DFT results

ScAgS2 [C2, No. 5] was studied in GGA-PBEsol, where its E_f equals -1.27 eV/atom.
LaAg2SnGe [I4mm, No. 107] was studied in r2SCAN+SOC, where its E_f equals -0.48 eV/atom.
Within r2SCAN+D3(BJ), InScGe2O7 [C2, No. 5] (remark: doubtful: it includes the strain energy of another functional's geometry) is found to have an E_f of -2.33 eV/atom.
Within MACE-MPA-0 (machine-learned potential), Sr2Pb2Ge2Sb3As [Cm] is found to have an E_f of -0.34 eV/atom.
Within SOGGA, LaTi2Zn4 [I4/mmm, No. 139] is found to have an E_f of -0.28 eV/atom.
Within rVV10, ordered GeI0.75Br1.25 [Cm, No. 8] is found to have an E_f of -0.82 eV/atom.
Within PET-MAD-S 1.6 (machine-learned potential), BaCdBiF [P4/nmm] is found to have an E_f of -1.96 eV/atom.
Within SCAN, BaLaPd2As2 [P-3m1] (remark: doubtful: it includes the strain energy of another functional's geometry) is found to have an E_f of -1.27 eV/atom.
ZrNbV2Ge2 [P4mm, No. 99] was studied in HSE, where its E_f equals -0.72 eV/atom.
GaAlPSb [Pmm2, No. 25] was studied in PET-MAD-S 1.6 (machine-learned potential), where its E_f equals -0.36 eV/atom.
Within vdW-DF2, ordered CdS0.5Se0.5 [Cm, No. 8] is found to have an E_f of -0.68 eV/atom.
Within PET-MAD-S 1.6 (machine-learned potential), Rb2YScS4 [P-3m1, No. 164] is found to have an E_f of -2.11 eV/atom.